bare TiN(100), tricarbonyl(trimethylenemethane)ruthenium adsorbed on a full inhibitor layer of pentanenitrile (bound by BuCN → C5H8N* + ½ H2; 2.8 per nm²), less one molecule per cell,, 1.78 nm² cell, gas at 10 Pa
functional: transition-state theory on optB88-vdW//r²SCAN+rVV10
remark: not checked against measurements; with estimated vibrations
log10 of the equilibrium fractional coverage by the intact molecule, ignoring reactions (250 °C): -3.3

bare W(110), reaction [C4H9S]* + AlCl3 → Cl* + [C4H9S]AlCl2* at a full inhibitor layer of butanethiol (bound by BuSH → C4H9S* + ½ H2; 6.1 per nm²), 1.48 nm² cell
functional: rev-vdW-DF2//r²SCAN+rVV10
remark: not checked against measurements; from a constrained structure, not a true saddle; the top may be a constrained point on the way into the layer
transition-state energy (relative to the separated reactants): 2.59 eV

bare ruthenium(0001), tris(dimethylamino)silane adsorbed on a full inhibitor layer of butanethiol (bound by BuSH → C4H9S* + ½ H2; 5.7 per nm²), A = 1.57 nm² per cell
functional: transition-state theory on optB88-vdW//r²SCAN+rVV10
remark: not checked against measurements; with estimated vibrations
log10 of the rate constant of molecular desorption in s⁻¹ (150 °C): 11.1
log10 of the rate constant of molecular desorption in s⁻¹ (250 °C): 12.5

methylated amorphous SiO2 with 2.8 Si-CH3/nm² and 1.4 OH/nm² (model of SiOCH), reaction O-H* + Co(iPr-amd)2 → O-Co(iPr-amd)* + HiPr-amd (Co(iPr-amd)2 = bis(N,N'-diisopropylacetamidinato)cobalt) at a full inhibitor layer of (dimethylamino)trimethylsilane (bound by SiMe3(NMe2) + H* → SiC3H9* + C2H7N; 0.7 per nm²), A = 1.45 nm² per cell
functional: HSE06-D3(BJ)//r²SCAN+rVV10
remark: not checked against measurements; its electronic state is in doubt; one patch of a glass that a learned potential made; the slab may have a lower form
reaction energy (from the separated reactants to the adsorbed products): -0.44 eV

bare amorphous HfO2, tetrakis(dimethylamido)hafnium adsorbed on a full inhibitor layer of aniline (bound by aniline → C6H6N* + H*; 1.7 per nm²), 1.19 nm² cell, gas at 10 Pa
functional: transition-state theory on rev-vdW-DF2//r²SCAN+rVV10
remark: not checked against measurements; one patch of a glass that a learned potential made; with estimated vibrations
log10 of the equilibrium fractional coverage by the intact molecule, ignoring reactions (250 °C): -6.2

bare cubic TaN(100), distorted, reaction SiMe3(NMe2) → C5H14NSi* + H* (by C-H scission, on the surface's metal atoms; SiMe3(NMe2) = (dimethylamino)trimethylsilane), 1.54 nm² cell
functional: rev-vdW-DF2//r²SCAN+rVV10
remark: not checked against measurements; a structure isn't fully relaxed; its electronic state is in doubt; the ideal slab's distortion is peculiar to this cell
reaction energy (from the separated reactants to the adsorbed products): -2.15 eV

a-Al2O3 slab with 7.2 surface OH per nm², MoCl5 adsorbed on a full inhibitor layer of CF3COOH (bound by CF3COOH + OH* → C2O2F3* + H2O; 3.6 per nm²), less one molecule per cell,, A = 1.11 nm² per cell
functional: r²SCAN+rVV10
remark: one patch of a glass that a learned potential made; the slab has a lower form
shortest distance from the molecule's Cl to the surface's H: 2.36 Å
shortest distance from the molecule's Mo to the surface's O: 2.14 Å
shortest distance from the molecule's Cl to the surface's Al: 2.33 Å
height of the precursor's Mo above the undisturbed layer's top heavy atom: -1.4 Å
net Bader charge of the adsorbed molecule: -0.10 e

bare Cu(111), reaction Mn(iPr-amd)2 → Mn(iPr-amd)* + iPr-amd* (Mn(iPr-amd)2 = bis(N,N'-diisopropylacetamidinato)manganese), 1.48 nm² cell
functional: optB88-vdW//r²SCAN+rVV10
remark: r2SCAN+rVV10 missed its lab check on barriers; crowded by its periodic images; from a constrained structure, not a true saddle; the adsorbed molecule has a nearly broken bond
activation barrier (from the adsorbed state): 0.21 eV